rev-vdW-DF2 gives Ti(C6H6)2 adsorbate on Al-terminated γ-TiAl (110) (remark: this method missed its lab check) an adsorption energy (negative if bound) of -0.73 eV and a formation energy (against Ti(s), CH4(g) and H2(g)) of 11.88 eV. G0W0 from r²SCAN + r²SCAN relaxation energies predicts that Sr on Si's site in diamond cubic Si in Fd-3m (remark: not converged with the cell's size; a charge may not be stable; not checked against measurements) has a transition level above valence band (+2/+1) of 0.06 eV, a transition level above valence band (+1/0) of 0.62 eV and a transition level above valence band (0/-1) of 0.92 eV. Experimentally, Si (Fd-3m) has a defect level below the conduction band of 0.62 eV (for Sr, donor). r²SCAN+rVV10 with HSE06 band edges gives the Ag interstitial (Ag(i)) in 2H-moly disulfide in No. 194 (chemical potentials referenced to the elemental phases) (remark: a lower state may be missing; not checked against measurements) a formation energy with Fermi level in mid gap of 1.78 eV and a most stable charge with Fermi level in mid gap of 1 e. LAK predicts that cesium silver gold chloride (Cs2AgAuCl6) in No. 225 (at the r2SCAN equilibrium geometry) (remark: without dispersion, so weakly bound layers or chains may lie too far apart) has a product ρλ of resistivity and mean free path (constant mean free path) of 38.2 ×10⁻¹⁶ Ω m². a collision-limit estimate on PBE0-D3(BJ) predicts that the gas-phase reaction B(nBu)Cl2 → BCl2 + nBu (remark: not checked against measurements) has a log10 of an upper bound on the high-pressure rate constant in s⁻¹ (200 °C) of -26.1, a log10 of an upper bound on the high-pressure rate constant in s⁻¹ (300 °C) of -18.1 and a log10 of an upper bound on the high-pressure rate constant in s⁻¹ (400 °C) of -12.4. transition-state theory on CCSD(T)//PBE0-D3(BJ) gives the gas-phase reaction SeH(NEt2) → SeH(NHEt) + C2H4 (remark: not checked against measurements) a log10 of the high-pressure rate constant in s⁻¹ (200 °C) of -16.7, a log10 of the high-pressure rate constant in s⁻¹ (300 °C) of -11.3 and a log10 of the high-pressure rate constant in s⁻¹ (400 °C) of -7.5. PBE0-D3(BJ) gives gaseous SnH2(AsH3) a dipole moment of 3.01 D, a HOMO energy of -6.07 eV, a calculated HOMO-LUMO gap of 4.61 eV, a zero-point energy of 93.3 kJ/mol, a standard entropy at 298 K of 330 J/(mol K) and a harmonic wavenumber of the strongest infrared band of 1693 cm-1. DLPNO-CCSD(T)/CBS//B3LYP-D4 plus ωB97M-V/SMD solvation predicts that the solution-phase reaction H2O2 + SiH(OH)2(SiH3) → H2O + Si(OH)3(SiH3) (solvent: water) (1 M in pure H2O, no dissociation, no explicit solvent waters) (remark: checked against only a few measurements) has a Gibbs energy of reaction at 25 °C of -459.9 kJ/mol. PBEsol gives [1-210] symmetric tilt grain boundary with (10-13) boundary plane in hcp Zr (remark: the same calculation in r2SCAN missed its lab check) a grain boundary energy of 0.251 J/m². LDA gives Sc,Ta-codoped polar orthorhombic Hf0.5Zr0.5O2 (Pca2₁) with 3.12% Sc and 3.12% Ta on the cation sites (stress-free, one Hf15Zr15ScTaO64 SQS, monodomain, 1 = long axis, 3 = polarization direction with fluorite as the nonpolar reference) (remark: not checked against measurements) an elastic constant C44 of 91 GPa, an elastic constant C55 of 97 GPa and an elastic constant C66 of 137 GPa. transition-state theory on ωB97M-V//r²SCAN+rVV10 predicts that the reaction N-WF5* + NH3 → N-WF4(NH2)* + HF (co-reactant's ligand exchange; following N-H* + WF6 → N-WF5* + HF; the grafted W is bonded to one N of the surface; one surface proton has also moved) on β-Si3N4(0001) terminated with 6.0 NH2 and 6.0 NH groups per nm² (1.50 nm² supercell) (remark: r2SCAN+rVV10 missed its lab check on barriers; the products lie above the transition state) has a log10 of the rate constant of crossing the barrier in s⁻¹ (from the adsorbed state, 300 °C) of 2.9 and a log10 of the rate constant of crossing the barrier in s⁻¹ (from the adsorbed state, 400 °C) of 4.0. harmonic transition-state theory on r²SCAN+rVV10//rev-vdW-DF2 gives SiHN(CH3)2* → N(CH3)2* + SiH* on the Si-terminated C49-TiSi2(021) surface (a < c < b) (remark: the same calculation in rev-vdW-DF2 missed its lab check on barriers) a log10 of the forward rate constant in s⁻¹ (200 °C) of 11.0, a log10 of the forward rate constant in s⁻¹ (300 °C) of 11.5, a log10 of the forward rate constant in s⁻¹ (400 °C) of 11.8 and a log10 of the backward rate constant in s⁻¹ (300 °C, per site at unit coverages) of 7.2. scalar-relativistic Hartree-Fock gives an isolated neutral K–Sc atom pair (lowest state identified, spin-unrestricted SCF) (remark: unlike r2SCAN's) a net number of unpaired spins (0.3 Å apart) of 2, a net number of unpaired spins (0.35 Å apart) of 2 and a net number of unpaired spins (1 Å apart) of 6. a collision-limit estimate on ωB97M-V//PBE0-D3(BJ) gives the gas-phase reaction Pb(OH)3 → Pb(OH)2 + OH (remark: not checked against measurements) a log10 of an upper bound on the high-pressure rate constant in s⁻¹ (200 °C) of 6.9, a log10 of an upper bound on the high-pressure rate constant in s⁻¹ (300 °C) of 8.6 and a log10 of an upper bound on the high-pressure rate constant in s⁻¹ (400 °C) of 9.8. r²SCAN-D4//PBE0-D3(BJ) predicts that the gas-phase reaction TaF4(NHtBu) → TaF4(NH2) + Me2C=CH2 (remark: not checked against measurements) has an activation enthalpy at 298 K (one step) of 209.3 kJ/mol. RPBE on rescaled rev-vdW-DF2 geometries gives the In_Si defect 0.6 Å beneath the Co/Si-terminated (100) surface of CoSi (In shifts off the site during geometry optimization) (remark: the same calculation in rev-vdW-DF2 missed its lab check on pure metals; the clean slab may be magnetic) a substitution energy (In taken from gaseous InH3 minus 3/2 H2, Si returned to solid Si) of -0.52 eV.